Hf3Ge3N8 in R3, neutral N interstitial, 28-atom cell, from the pure elements
functional: GGA-PBE
remark: doubtful: it includes the strain energy of another functional's geometry
E_f: 1.69 eV

TaSe4 in No. 124
functional: GGA-PBE
density of states N(E) averaged over approximately EF ± 0.4 eV: 0.270 states/eV per atom

tausonite (strontium titanate), H_i (q = 0) center, 40 atoms per supercell
functional: GGA-PBEsol
total magnetic moment per cell: 1 μ_B
maximum atom-resolved spin moment: 0.211 μ_B

LiFe6Ge4 in No. 166, (0001) face, 12.7 Å thin film
functional: GGA-PBEsol
work function Φ: 4.90 eV

barium tellurite (BaTeO3) in No. 11, (001) face, 20.3 Å thin film
functional: r²SCAN
valence band maximum below the vacuum level: 5.31 eV

B20 RuGe, (001) face, 9.8 Å thin film
functional: GGA-PBE
surface formation energy: 1.61 J m-2

AuCu3-type YIn3 in No. 221, (111) face, 10.5 Å thin film
functional: PET-MAD-S 1.6 (machine-learned potential)
surface formation energy: 0.81 J m-2

YSc2Ga2N5 in No. 166, Al_Ga center, site fraction 1/6
functional: HSE06
calculated maximum gap around the Fermi energy: 2.009 eV
calculated occupied-unoccupied gap: 2.009 eV